Calculated properties

TiN (Fm-3m), in shear on (110) along [1-10], other stresses relaxed | DFT-r2SCAN (remark: past the first instability in r2SCAN) | min. Ti-N distance at max. stress (neighbors defined at zero strain) 1.99 Å | length of the longest original Ti–N bond at the stress maximum 2.42 Å